Q: What does hybrid DFT (HSE06) give for Ba2AuBi2 [C2/m]?
A: The computed energy gap including spin-orbit interaction is 0.00 eV.

Task: estimate the DFT (r2SCAN) result for La2PtGa3 [Pmm2].
Answer: computed energy gap including spin-orbit interaction 0.00 eV

Task: estimate the DFT (r2SCAN) result for Na3Pt4Ge4 [I-43m, #217].
Answer: computed energy gap including spin-orbit interaction 0.00 eV

Q: What does hybrid DFT (HSE06) give for LaPtAs [I41md, #109]?
A: The computed energy gap including spin-orbit interaction is 0.00 eV.

Q: What does DFT (r2SCAN) give for RuIr2Ga3 [Cmmm, #65]?
A: The computed energy gap including spin-orbit interaction is 0.00 eV.

Task: estimate the DFT (r2SCAN) result for Ba2CeBiO6 [R-3].
Answer: computed energy gap including spin-orbit interaction 0.00 eV

Q: What does DFT (r2SCAN) give for Ti3TlC [Pm-3m]?
A: The computed energy gap including spin-orbit interaction is 0.00 eV.

Q: What does hybrid DFT (HSE06) give for Na4Pa3NbN8 [R-3m, #166]?
A: The computed energy gap including spin-orbit interaction is 2.11 eV.